r²SCAN gives In<sub>Hg</sub> in monoclinic Sr<sub>2</sub>HgO<sub>2</sub>Br<sub>2</sub> [C2/m] (1 in every 4 substituted) a net spin magnetization integrated over the cell of 1 μ_B and a maximum atom-resolved spin moment of 0.202 μ_B.